[RPBE//r2SCAN+rVV10] clean InN(10-10) surface, neutral Be atom on In's site, 1.61 nm² surface cell (remark: r2SCAN+rVV10 missed its lab check; may include the trapping of the dopant's carrier): segregation energy from the sixth atomic layer to the top atomic layer, negative if favourable = -1.60 eV, E_seg (layer 6 → layer 2), negative if favorable = -0.57 eV, segregation energy from the 6th to the 3rd atomic layer, negative if favorable = -0.26 eV, energy change on moving the atom from the sixth to the fourth layer = -0.01 eV
[r2SCAN+rVV10] clean InSb(110), neutral P atom on Sb's site, 1.80 nm² cell (remark: this method missed its lab check): segregation energy from the sixth atomic layer to the top atomic layer, negative if favourable = 0.21 eV, E_seg (layer 6 → layer 2), negative if favorable = -0.05 eV, segregation energy from the 6th to the 3rd atomic layer, negative if favorable = 0.06 eV, energy change on moving the atom from the sixth to the fourth layer = -0.01 eV
[rev-vdW-DF2//r2SCAN+rVV10] clean InAs(110) surface, neutral B atom on In's site, 1.57 nm² surface cell (remark: r2SCAN+rVV10 missed its lab check): segregation energy from the sixth atomic layer to the top atomic layer, negative if favourable = -0.23 eV, E_seg (layer 6 → layer 2), negative if favorable = -0.23 eV, segregation energy from the 6th to the 3rd atomic layer, negative if favorable = -0.10 eV, energy change on moving the atom from the sixth to the fourth layer = -0.04 eV
[HSE06-D3(BJ)//r2SCAN+rVV10] Ge(110):Cl, neutral Sb atom on Ge's site, 1.36 nm² surface cell (remark: r2SCAN+rVV10 missed its lab check; includes the strain of a crowded layer; its electronic state is in doubt): segregation energy from the sixth atomic layer to the top atomic layer, negative if favourable = -0.57 eV, E_seg (layer 6 → layer 2), negative if favorable = -0.45 eV, segregation energy from the 6th to the 3rd atomic layer, negative if favorable = -0.06 eV, energy change on moving the atom from the sixth to the fourth layer = -0.05 eV, E_seg(6→1) with the top-site Cl removed as ½ Cl2, negative if favourable = -0.40 eV
[r2SCAN+rVV10] clean AlN(10-10) surface, neutral Y atom on Al's site, 1.23 nm² surface cell (remark: this method missed its lab check): segregation energy from the sixth atomic layer to the top atomic layer, negative if favourable = -2.38 eV, E_seg (layer 6 → layer 2), negative if favorable = -0.39 eV, energy change on moving the atom from the sixth to the fourth layer = -0.09 eV